Calculated properties

CH3C(CH2)NH2_ads on cobalt (0001)
functional: rev-vdW-DF2
remark: this method missed its lab check on binding energies
ΔG of adsorption at 200 °C and a pressure of 10 Pa, harmonic adsorbate model: -0.14 eV
ΔG of adsorption at 300 °C and a pressure of 10 Pa, harmonic adsorbate model: 0.15 eV
ΔG of adsorption at 400 °C and a pressure of 10 Pa, harmonic adsorbate model: 0.44 eV

Al(C2H5)2(CH3O) adspecies on the Al termination of Al3Ta(110)
functional: RPBE//rev-vdW-DF2
remark: the same calculation in rev-vdW-DF2 missed its lab check on binding energies; some starts fell apart, so it may be short-lived
ΔG of adsorption at 200 °C and a pressure of 10 Pa, harmonic adsorbate model: 0.65 eV
ΔG of adsorption at 300 °C and a pressure of 10 Pa, harmonic adsorbate model: 0.95 eV
ΔG of adsorption at 400 °C and a pressure of 10 Pa, harmonic adsorbate model: 1.25 eV

cyclo[C(CHCH3)CHCHCHCH]/CsCl-type RuSi(110) (Ru/Si termination)
functional: rev-vdW-DF2
remark: this method missed its lab check on binding energies
ΔG of adsorption at 200 °C and a pressure of 10 Pa, harmonic adsorbate model: -0.30 eV
ΔG of adsorption at 300 °C and a pressure of 10 Pa, harmonic adsorbate model: -0.01 eV
ΔG of adsorption at 400 °C and a pressure of 10 Pa, harmonic adsorbate model: 0.28 eV

SiCl3N(C(CH3)(NCH(CH3)2))(CH(CH3)2) adsorbate on the Ni/Si-terminated NiSi(111) slab
functional: r2SCAN+rVV10//rev-vdW-DF2
remark: the same calculation in rev-vdW-DF2 missed its lab check on binding energies; a lower, chelated state may have been missed
ΔG of adsorption at 200 °C and a pressure of 10 Pa, harmonic adsorbate model: 0.34 eV
ΔG of adsorption at 300 °C and a pressure of 10 Pa, harmonic adsorbate model: 0.67 eV
ΔG of adsorption at 400 °C and a pressure of 10 Pa, harmonic adsorbate model: 0.99 eV

adsorbed SiCl3F on Si-terminated tetragonal MoSi2(112)
functional: rev-vdW-DF2
remark: this method missed its lab check on binding energies
ΔG of adsorption at 200 °C and a pressure of 10 Pa, harmonic adsorbate model: 0.82 eV
ΔG of adsorption at 300 °C and a pressure of 10 Pa, harmonic adsorbate model: 1.06 eV
ΔG of adsorption at 400 °C and a pressure of 10 Pa, harmonic adsorbate model: 1.29 eV

CH2F2 adsorbed on Rh(111)
functional: optB88-vdW//rev-vdW-DF2
remark: the same calculation in rev-vdW-DF2 missed its lab check on binding energies
ΔG of adsorption at 200 °C and a pressure of 10 Pa, harmonic adsorbate model: 0.76 eV
ΔG of adsorption at 300 °C and a pressure of 10 Pa, harmonic adsorbate model: 0.97 eV
ΔG of adsorption at 400 °C and a pressure of 10 Pa, harmonic adsorbate model: 1.17 eV

CH2CCHCCH_ads on molybdenum (321)
functional: r2SCAN+rVV10//rev-vdW-DF2
remark: the same calculation in rev-vdW-DF2 missed its lab check on binding energies
ΔG of adsorption at 200 °C and a pressure of 10 Pa, harmonic adsorbate model: -4.91 eV
ΔG of adsorption at 300 °C and a pressure of 10 Pa, harmonic adsorbate model: -4.59 eV
ΔG of adsorption at 400 °C and a pressure of 10 Pa, harmonic adsorbate model: -4.28 eV

N2_ads on tungsten (110)
functional: optB88-vdW//rev-vdW-DF2
remark: the same calculation in rev-vdW-DF2 missed its lab check on binding energies
ΔG of adsorption at 200 °C and a pressure of 10 Pa, harmonic adsorbate model: -0.39 eV
ΔG of adsorption at 300 °C and a pressure of 10 Pa, harmonic adsorbate model: -0.15 eV
ΔG of adsorption at 400 °C and a pressure of 10 Pa, harmonic adsorbate model: 0.09 eV

Al(CH3CH(CH2)CH3)2Cp adsorbed on Al/Ni-terminated NiAl(110)
functional: optB88-vdW//rev-vdW-DF2
remark: the same calculation in rev-vdW-DF2 missed its lab check on binding energies; some starts fell apart, so it may be short-lived
ΔG of adsorption at 200 °C and a pressure of 10 Pa, harmonic adsorbate model: 0.24 eV
ΔG of adsorption at 300 °C and a pressure of 10 Pa, harmonic adsorbate model: 0.54 eV
ΔG of adsorption at 400 °C and a pressure of 10 Pa, harmonic adsorbate model: 0.84 eV

Ni-terminated δ-Ni2Si(100) (axes b < a < c) with adsorbed cyclo[CH2CH2CH2CHCH]
functional: RPBE//rev-vdW-DF2
remark: the same calculation in rev-vdW-DF2 missed its lab check on binding energies
ΔG of adsorption at 200 °C and a pressure of 10 Pa, harmonic adsorbate model: 0.79 eV
ΔG of adsorption at 300 °C and a pressure of 10 Pa, harmonic adsorbate model: 1.06 eV
ΔG of adsorption at 400 °C and a pressure of 10 Pa, harmonic adsorbate model: 1.33 eV

CH2ICHO adsorbed on Ru(0001)
functional: r2SCAN+rVV10//rev-vdW-DF2
remark: the same calculation in rev-vdW-DF2 missed its lab check on binding energies; some starts fell apart, so it may be short-lived
ΔG of adsorption at 200 °C and a pressure of 10 Pa, harmonic adsorbate model: -1.07 eV
ΔG of adsorption at 300 °C and a pressure of 10 Pa, harmonic adsorbate model: -0.78 eV
ΔG of adsorption at 400 °C and a pressure of 10 Pa, harmonic adsorbate model: -0.50 eV

N2_ads on iridium (211)
functional: rev-vdW-DF2
remark: this method missed its lab check on binding energies
ΔG of adsorption at 200 °C and a pressure of 10 Pa, harmonic adsorbate model: 0.11 eV
ΔG of adsorption at 300 °C and a pressure of 10 Pa, harmonic adsorbate model: 0.33 eV
ΔG of adsorption at 400 °C and a pressure of 10 Pa, harmonic adsorbate model: 0.55 eV